Q: What does r2SCAN meta-GGA give for an ordered PtIn₁.₅Al₀.₅(411) slab in #72?
A: The work function is 4.17 eV.

Task: estimate the r²SCAN+U result for La₂CuMnO₅ in #187.
Answer: density 5.49 g/cm³ and states at Fermi level 0.01 per eV per atom

Q: What does r2SCAN meta-GGA give for GaRuO3 in P21/c?
A: The formation energy is -1.47 eV per atom.

Q: What does r2SCAN meta-GGA give for HfNbNi₂ in #11?
A: The net magnetic moment is 0.00 μB per atom.

Task: estimate the r2SCAN meta-GGA result for VMn₂ in #139.
Answer: theoretical band gap 0.00 eV

Q: What does PBEsol+DMFT at 600 K with a fixed double counting, paramagnetic give for Cu₂Co₂Pd₁₂S₇ in #215 (double counting: fixed, bands: pbesol, kelvin: 600)?
A: The paramagnet's gap by DMFT is 0.0 eV, the mass enhancement by DMFT is 2.82, the electronic heat capacity coefficient γ by DMFT, per formula unit is 78.1 mJ/(mol K²), the paramagnet's largest lasting local moment along one axis by DMFT is 1.46 μB and the largest instantaneous local moment along one axis by DMFT is 1.84 μB.

Q: What does r2SCAN meta-GGA give for ScMoN₂ in #12?
A: The largest atomic moment is 0.79 μB, the magnetisation is 0.00 T and the lead of parallel spins over the best other order is -51 meV per magnetic atom.

Task: estimate the r2SCAN meta-GGA result for Mn2CuAl in P4/mmm.
Answer: bulk modulus 98 GPa